Computed values

Task: estimate the DFT-r2SCAN result for Cr3Rh (Pm-3n).
Answer: mean Bader charge on chromium atoms 0.50 e and mean Bader charge on rhodium atoms -1.49 e

Task: estimate the DFT-r2SCAN result for Sr2PtAu (Amm2).
Answer: hyperbolic window width 0.00 eV and average interband dielectric loss factor ε″ over the 800–2500 nm band 6.7

Task: estimate the DFT-r2SCAN result for Ti2AgN (Pmmn).
Answer: Vzz(Ag) -1.02 ×10²¹ V/m², (Vxx − Vyy)/Vzz at the Ag site 0.94, Vzz(N) -0.66 ×10²¹ V/m², (Vxx − Vyy)/Vzz at the N site 0.06, N NQCC (absolute value) 0.327 MHz and maximum nitrogen nuclear quadrupole resonance (NQR) frequency 0.250 MHz

Task: estimate the DFT-r2SCAN result for CsCl-type TmMg.
Answer: density of electronic states at εF 1.10 per eV per atom

Q: What does DFT-HSE06 give for Cu3(TeO3)2I2 (C2/m)?
A: The theoretical band gap is 2.57 eV.

Task: estimate the r²SCAN+rVV10 result for Tl4ThTe4 (C2/m).
Answer: Vzz(Th) 8.21 ×10²¹ V/m², (Vxx − Vyy)/Vzz at the Th site 0.95, Th NQCC (absolute value) 618 MHz and maximum thorium nuclear quadrupole resonance (NQR) frequency 165 MHz

Q: What does r²SCAN+U give for Bi2MoSbO8 (Cmmm)?
A: The cell volume per atom is 14.1 Å³ per atom.

Q: What does DFT-r2SCAN give for ZnPdF4 (C2/c)?
A: The C46 is -0.3 GPa.

Q: What does DFT-r2SCAN give for BaLaPd2 (P2_1/m)?
A: The shortest Pd–Pd bond length is 2.99 angstrom, the minimum lanthanum–palladium bond distance d_min is 3.00 angstrom and the minimum barium–palladium bond distance d_min is 3.35 angstrom.

Q: What does DFT-r2SCAN give for Ba3Pt7Al2 (R-3m)?
A: The cell volume per atom is 20.4 Å³ per atom.

Q: What does DFT-r2SCAN give for Ti3FeRu2 (P4/mmm)?
A: The B0 is 201 GPa.

Task: estimate the DFT-HSE06 result for C10H17O2PS (C2).
Answer: theoretical band gap 6.04 eV

Task: estimate the DFT-r2SCAN result for CuMo2SbO8 (C2/c).
Answer: elastic shear modulus 40.9 GPa, modulus of elasticity 104 GPa, Poisson ratio (ν) 0.27, calculated density 5.73 g/cm3, bulk modulus under hydrostatic loading 72.7 GPa and universal elastic anisotropy index 0.55

Q: What does DFT-r2SCAN give for CuZn2In (P2_1/m)?
A: The reflectance at 450 nm is 82 %, the reflectance at 550 nm is 83 %, the reflectance at 633 nm is 79 % and the reflectance at 650 nm is 79 %.

Q: What does r²SCAN+U give for Ca2CoReO6 (P2_1/c)?
A: The elastic shear modulus is 63.7 GPa, the modulus of elasticity is 168 GPa, the Poisson ratio (ν) is 0.32, the calculated density is 6.06 g/cm3, the bulk modulus under hydrostatic loading is 151 GPa and the universal elastic anisotropy index is 0.17.

Q: What does r²SCAN+rVV10 give for HfPoSe4 (P2/m)?
A: The cell volume per atom is 27.6 Å³ per atom.